Computed values

melt-quenched amorphous InGaZnO4 (quench rate 3 K/ps), O atom (bonded to 1 In, 1 Ga and 1 Zn; 3.51 Å from the defect) at interstitial H (charge -1; as a hydroxyl; nearest metals Ga at 2.6 Å, Ga at 2.6 Å, Zn at 3.1 Å, Zn at 3.1 Å and Zn at 3.2 Å) / r2SCAN (remark: such values missed their lab check; a learned potential made the glass; metals trap two of the electrons, and in HSE06 such forms are almost never as stable as charge +1; includes a lasting rearrangement of the glass) / C_Q(¹⁷O): -2.27 MHz / quadrupolar asymmetry: 0.60
amorphous SiO2 with 4.1 OH per nm², band of the antisymmetric Si-O stretch of O bonded to C and Si (mixed with the skeletal bend at Si bonded to C and three O; one mode per cell) at the reacting site after the step O-H* + SiPh(OMe)3 → O-SiPh(OMe)2* + MeOH, 1.5 nm² cell / PBEsol (remark: such values missed their lab check in r2SCAN+rVV10; one small patch, and a learned potential made the glass; the product may have lower forms) / vibrational frequency in the harmonic approximation: 818 cm⁻¹